DFT results

formula; symmetry; system; expt.; functional; remark; result
Sr2MnO3; Immm, no. 71; -; -; PET-OMat-S (machine-learned potential); without LO-TO splitting; top optical phonon 538 cm⁻¹
ordered ZnS0.75Se0.25; P-4m2, no. 115; at 16 GPa; -; r²SCAN+D4+SOC; -; calculated smallest direct gap 2.925 eV
HfAs2; P4/nmm, no. 129; -; -; HSE06; -; density of states within about 0.2 eV of the Fermi level 0.282 states/eV per atom
BiSb3O6; Pc, no. 7; -; -; LDA; -; calculated band gap 2.14 eV
cubic SrRuO3; Pm-3m, no. 221; -; SrRuO3 (GdFeO3-type orthorhombic perovskite, Pnma): saturation moment per atom 0.32 μB (approximate); HSE06; -; net moment 0.40 μB per atom
ordered InTe0.5S0.5; Pmn2_1, no. 31; +2% uniaxial strain along [001], other dimensions held; -; HSE06; -; calculated band gap 1.74 eV
Cs3AuO; P6_3/mmc, no. 194; -; -; AM05; -; calculated band gap 1.52 eV
PdAl3; P2_1/m, no. 11; -; -; r²SCAN+SOC; -; volume 15.3 Å³ per atom